Within DFT (r2SCAN), NaLiAg2O2 (space group Ibam) is found to have a conduction-band effective mass of 1.07 mₑ.
Within r2SCAN+rVV10, hexagonal Ca1 In1 N1 (space group P6₃mc) is found to have an average volume per atom of 18.4 A^3/atom.